Simulation summary

r²SCAN gives the 18 In atoms in amorphous indium gallium zinc oxide with an atomic ratio of In:Ga:Zn = 1:1:2 (quenched structure 7, no defects) (remark: such values missed their lab check, which had only other elements; a learned potential made the glass) a mean absolute ¹¹⁵In quadrupolar coupling constant C_Q over all sites of 205 MHz, a ¹¹⁵In QCC C_Q (mean magnitude over the 6 atoms with an oxygen coordination number of 5) of 212 MHz and a ¹¹⁵In QCC C_Q (mean magnitude over the 11 atoms with an oxygen coordination number of 6) of 199 MHz.